Simulation summary

Compound & Space group & Theory & Result \\
\hline
thortveitite-type scandium pyrogermanate & - & DFT (r2SCAN) & electron effective mass along a direction 8° from [100] 1.7 mₑ; effective mass of electrons along the crystallographic b axis 3.4 mₑ; effective electron mass at 8° to the ab-plane normal 3.5 mₑ \\
CsCdPuS$_3$ & Cmcm & r2SCAN+rVV10 & energy above hull (E$_{hull}$) 1 meV per atom; atomisation energy per atom 4.07 eV per atom; mass per unit volume 5.56 g/cm^3; formation energy per atom including spin-orbit coupling -1.551 eV per atom \\